Computed values

compound	case	method	remark	activation barrier relative to the adsorbed reactant [eV]	E_TS relative to the gas-phase reactant [eV]	E_TS(covered) − E_TS(clean), both relative to the gas phase [eV]
H elimination from Mo(N(CH3)2)4* to Mo(CH3NCH2)(N(CH3)2)3* + H* on the CH3-covered (5.4 per nm²) (321) face of molybdenum	in-plane cell area 1.67 nm²	rev-vdW-DF2	this method missed its lab check on clean surfaces' barriers; the layer rearranges into a higher form than its reference, and a lower one may exist; the search may have missed a lower arrangement of the layer	0.64	-1.58	2.25